| Compound | Space group | System | Method | Remark | Result |
|---|---|---|---|---|---|
| Ru(0001) (clean surface) | - | reaction RuO4 → RuO3* + O* at a full inhibitor layer of butylamine (bound by BuNH2 → C4H10N* + ½ H2; 2.5 per nm²), 1.57 nm² surface unit cell, gas-phase pressure of 10 Pa | transition-state theory on optB88-vdW//r2SCAN+rVV10 | not checked against measurements; from a constrained structure, not a true saddle; its electronic state is in doubt; with estimated vibrations | activation energy for reaction out of the adsorbed state from the Arrhenius equation at 250 °C 0.51 eV; log10[k(250 °C)/s⁻¹] for the adsorbed precursor state reacting 8.3; log10(k_−1/s⁻¹) for the reverse step at 250 °C 9.4; log10 of the forward turnover frequency in s⁻¹ at 250 °C, neglecting the reverse reaction 4.3 |
| oxidative addition reaction PtCl2(CO)2 + SiH4 → PtH(SiH3)Cl2(CO)2 in the gas phase | - | - | ωB97M-V//ωB97X-D3(BJ) | this method missed its lab check on activation energies | ΔH‡(298 K) relative to separated reactants on the singlet surface 79.3 kJ mol⁻¹ |
| In-Ga-Zn oxide (amorphous, 1:3:2 metal atomic ratio) | - | O atom (bonded to 2 Ga and 1 Zn; 3.03 Å from the defect) at an O vacancy (charge 0; the missing O was bonded to 1 In, 1 Ga and 1 Zn; nearest metals Zn at 1.7 Å, In at 2.0 Å, Ga at 2.6 Å, Zn at 3.2 Å and Ga at 3.6 Å) | HSE06 on r2SCAN geometries | such values missed their lab check; a learned potential made the glass | ¹⁷O QCC (C_Q) 5.68 MHz |
| amorphous HfO2 with 6.7 OH/nm² | - | reaction O-H* + MoO2Br2 → O-MoOBr2(OH)*, 1.19 nm² surface unit cell, gas-phase pressure of 10 Pa | transition-state theory on r2SCAN+rVV10 | this method missed its lab check on sticking probabilities; one patch of a glass that a learned potential made | log10 of the pre-exponential factor for the reaction from the adsorbed state in s⁻¹ at 250 °C 13.1; log10[k(250 °C)/s⁻¹] for the adsorbed precursor state reacting 8.6 |
| aqueous cleavage of the In-O bond of [In(OH)3-OSi(OH)3]⁻ (a cluster model of a silicate of In) by F⁻ | - | 1 M etchant, 3 more waters treated explicitly, bond from the metal to the incoming group forms first | ωB97M-V/SMD//B3LYP-D4 | this method missed its lab check; the change with temperature is unreliable; continuum solvation is poor at so high a charge; the metal has fewer neighbors than in many solids, so may react far more easily than its film; the metal may hold too few waters; ωB97M-V's barriers on metals are below measured ones; forms with a further bridge, which can be much lower, were left out | activation free energy at 80 °C (largest rise from the reactants or any earlier minimum) 55.0 kJ mol⁻¹; decadic logarithm of the Eyring–Polanyi rate per bond in s⁻¹ at 80 °C with etchant at 1 mol dm⁻³ 4.7 |
| melt-quenched amorphous InGaZnO4 (quench rate 3 K/ps) | - | In atom (bonded to 5 O; 3.77 Å from the defect) at an O vacancy (charge 0; the missing O was bonded to 1 Ga and 3 Zn; nearest metals Ga at 1.6 Å, Zn at 1.8 Å, Zn at 1.8 Å, Zn at 3.1 Å and Ga at 3.4 Å) | r²SCAN | such values missed their lab check, which had only other elements; a learned potential made the glass | ¹¹⁵In quadrupolar coupling constant C_Q 269 MHz; quadrupole asymmetry parameter η 0.70 |
| Be-doped InP (F-43m, 7.3×10²⁰ cm⁻³, 3.7% of In sites substituted) | - | periodically repeated neutral impurity, at the pure host's r2SCAN+rVV10 lattice constants, SOC not included | HSE06 on r2SCAN geometries | not checked against measurements | E_VBM − E_F 0.201 eV; conduction band minimum relative to the Fermi level 1.593 eV |
| gaseous MgBr(OH)⁻ | - | doublet, anion of: bromo(hydroxo)magnesium | ωB97X-D3(BJ) | - | harmonic frequency 1 of 6 (lowest to highest) 116 cm^-1; harmonic frequency 2 of 6 (lowest to highest) 274 cm^-1; harmonic frequency 3 of 6 (lowest to highest) 285 cm^-1; harmonic frequency 4 of 6 (lowest to highest) 496 cm^-1; harmonic frequency 5 of 6 (lowest to highest) 621 cm^-1; harmonic frequency 6 of 6 (lowest to highest) 3917 cm^-1 |
| Cu | Fm-3m | cleavage through a sheet of interstitial H in the (110) plane, 2.77 H per nm² or 1 per 4 primitive cells of the plane, neutral cell, cut between atomic planes 1.26 Å apart | RPBE on rescaled r2SCAN geometries | not checked against measurements | relaxed work of separation W_sep (both surfaces combined) 2.40 J m-2 |
| amorphous Al2O3 with 7.2 OH/nm² | - | bis(ethylbenzene)molybdenum adsorbed, cell footprint 2.22 nm² | rev-vdW-DF2//r2SCAN+rVV10 | not checked against measurements; one patch of a glass that a learned potential made; the slab has a lower form | non-dissociative adsorption energy (negative if bound) -0.96 eV |
| non-crystalline sp² BN | - | reaction B-N + H2 → B-H + H-N of one molecule with one B-N bond, for one 1.48 Å B–N bond chosen for its low-energy transition state, attacked B coordinated by 3 N, leaving N by 3 B, B–N–B angles 102° and 143° to that bond | r2SCAN+rVV10 | this method missed its lab check on reaction energies; the glass is a bond-switching model; other bonds change too | reaction free energy ΔG (T = 25 °C, p = 1 bar for each gas) -0.99 eV; reaction free energy ΔG (T = 400 °C, p = 1 bar for each gas) -0.50 eV; reaction free energy ΔG (T = 900 °C, p = 1 bar for each gas) 0.15 eV |
| reaction TaCp(CO)4(g) + 4 SiH3Cl(g) → TaSi2(s) + 2 SiH2Cl2(g) + 5/2 C2H4(g) + 4 CO(g) + 3/2 H2(g) | - | - | CCSD(T) with measured sublimation enthalpies and rev-vdW-DF2's formation energy of the solid | - | ΔH_r at 298 K 0.19 eV |
| bare Ir(111) | - | surface Ir atom (bonded to 9 Ir, and to O of the adsorbate; level with the adsorbate-free surface's top heavy atom; one of 2 alike) beside intact adsorbed W(CO)6, coverage 0.98 per nm² | r2SCAN on r2SCAN+rVV10 geometries | at best metastable, as a reacted form is lower | ground-state partial charge on Ir from Bader analysis 0.14 e; Ir Bader charge (core-hole state, incl. hole charge) -0.03 e |
| the gas-phase dissociation AsMe2(NHMe)⁺ → AsMe2 + NHMe⁺ (rearranged) | - | - | ωB97M-V//ωB97X-D3(BJ) | not checked against measurements | dissociation energy D_0 1.03 eV |
| AlCpI2 adsorbed on Al/Co-terminated CoAl(110) | - | - | rev-vdW-DF2 | this method missed its lab check; a bond is so stretched that an adsorbate may be little more than its pieces; close to its periodic image, so may depend on the cell's size | chemisorption or physisorption energy (negative if bound) -4.19 eV; formation energy relative to Al(s), CH4(g), HI(g) and H2(g) -0.31 eV |
| Ge–Ge bond scission by HF2⁻ in water for the germanium model cluster GeHF2–GeH3 | - | associative pathway, 3 additional explicit waters, etchant concentration 1 mol/L | ωB97M-V/SMD//B3LYP-D4 | this method missed its lab check | electronic energy of the fourth transition state relative to the separated reactants (2 H transfers) 60.1 kJ/mol; relative electronic energy of the product complex (separated reactants set to zero) -56.0 kJ mol⁻¹ |
| the gas-phase dissociative electron attachment e⁻ + GaEtCl2 → GaEtCl⁻ + Cl | - | - | r2SCAN-D4//ωB97X-D3(BJ) | not checked against measurements | E_th (thermochemical, 0 K) 2.59 eV |
| w-ZnO containing uncompensated V_O at 6.25% of the O sites | - | Zn48O45 supercell, cell shape and volume relaxed to zero stress | r²SCAN | not checked against measurements | cell parameter a 3.205 angstrom; unit-cell edge c 5.153 angstrom |
| the gas-phase dissociation Si(allyl)H3 → Si(allyl)H2 + H | - | - | B2GP-PLYP-D3(BJ)//ωB97X-D3(BJ) | not checked against measurements | D_0 3.95 eV |
| gaseous ReI | - | name: rhenium monoiodide | r2SCAN-D4//ωB97X-D3(BJ) | not checked against measurements; probably a little low, as the bonds to iodine come out too short | vertical photodetachment energy of the anion 1.68 eV |
| gas-phase dissociation HfCl(OMe)2⁻ → HfCl(OMe) + OCH3⁻ | - | - | ωB97M-V//ωB97X-D3(BJ) | not checked against measurements; the spin-orbit correction may lower a closed shell slightly too much | dissociation energy D_0 4.05 eV |
| regular Si-O bond near the interface of SiO2 on Si(001) | - | 0.7 Å into the amorphous SiO2 from interface 1, total charge 0, reaction: among the atoms of Si-O + H2, a step that breaks H-H and forms Si-H and O-H | RPBE | one path at one site in one model; not checked against measurements | formation energy of the initial state from the neutral site and gas-phase H2 0.65 eV; E_FS relative to neutral site + H2(g) 2.06 eV |
| wz-GaN with a cation-site Sc concentration of 50% | - | (0001) layer biaxially strained by +1%, one Ga24Sc24N48 quasirandom cell, no configurational averaging | GGA-PBEsol | not checked against measurements | cell parameter a 3.414 angstrom; unit-cell edge c 4.994 angstrom |
| gaseous MoMeF3⁻ | - | anion of: trifluoro(methyl)molybdenum | ωB97M-V//ωB97X-D3(BJ) | - | spin multiplicity of the lowest electronic state 4 |
| initially bare MgO(100), after replacing 5.7 O per nm² by 2 F each | - | simulation cell with a 1.41 nm² cross-section parallel to the surface | RPBE//r2SCAN+rVV10 | a rebuilt layer, which a real surface needn't reach | surface-modification-induced change in vacuum level relative to the electrostatic potential at the slab center -0.19 eV |
| vapor-phase SiF2(OH)2 splitting into neutral SiF2(OH) and OH fragments | - | - | B2GP-PLYP-D3(BJ)//ωB97X-D3(BJ) | not checked against measurements | D_0 5.87 eV |
| hydroxylated m-ZrO2(-111) slab with 4.5 bridge-bonded OH per nm² of surface | - | C atom (in C6H18HfN3; bonded to 3 H and N; one of 6 alike) of the adsorbed product of the step O-H* + Hf(NMe2)4 → O-Hf(NMe2)3* + HNMe2, surface coverage 0.75 nm⁻² | HSE06 ΔSCF on r2SCAN+rVV10 geometries | its lab check passed, but had no case like this; the product may have lower forms | C 1s BE (vs. E_vac of the adsorbate-free surface, one-point calibration to experiment) 290.11 eV |
| single gas-phase pair of neutral Ga and Tl atoms | - | lowest state found, E(AB) − E(A) − E(B) | scalar-relativistic LDA | not checked against measurements; lacks spin-orbit coupling, which matters here | interaction energy ΔE_int at 1.1 Å 130.4 eV; interaction energy ΔE_int at 1.2 Å 81.84 eV; interaction energy ΔE_int at 1.3 Å 51.66 eV; interaction energy ΔE_int at 1.4 Å 32.61 eV; interaction energy ΔE_int at 1.5 Å 20.43 eV; interaction energy ΔE_int at 1.6 Å 12.54 eV |
| Ga-Zn-O in the amorphous phase (Ga:Zn at. ratio 5:1) | - | H atom (neighbours Ga at 1.59 Å (which has 3 O), Ga at 1.86 Å (3 O); nearest O at 2.35 and 2.47 Å) at an O vacancy holding one H (charge 0; as H on metal; the missing O was bonded to 3 Ga; nearest metals Ga at 1.8 Å, Ga at 1.9 Å, Ga at 2.3 Å, Ga at 2.9 Å and Ga at 3.3 Å) | r²SCAN | not checked against measurements; a learned potential made the glass; this form is never the stable one in HSE06 | Fermi contact term of the ¹H hyperfine interaction -1.1 MHz; A_min(¹H) (hyperfine principal value of smallest magnitude) 1.5 MHz; middle eigenvalue of the ¹H hyperfine matrix (ordered by magnitude) -2.2 MHz; ¹H A-tensor principal value (largest by absolute value) -2.7 MHz |
| dissociation of gaseous CH3CHF2⁺ into CHF2CH2 and H⁺ | - | parent molecule: 1,1-difluoroethane | ωB97M-V//ωB97X-D3(BJ) | not checked against measurements | dissociation energy D_0 6.36 eV |
| GaN (gallium mononitride) | P63mc | Sc on Ga's site at the I2 stacking fault on (0001), in the q = 0 charge state | r²SCAN | not checked against measurements | segregation energy at the site closest to the fault plane (negative = bound) 0.102 eV; segregation energy at the lowest-energy site near the fault (negative = bound) 0.007 eV; Δγ per 1% of sites (dilute random solution estimate) 4.4 mJ/m² |
| gaseous In(CH2SiMe3)Cl2 | - | name: dichloro(trimethylsilylmethyl)indium | ωB97M-V//ωB97X-D3(BJ) | - | cation relaxation energy (E_relaxed − E_neutral geometry) -0.74 eV; energy of the optimised anion relative to the vertically formed anion -1.52 eV |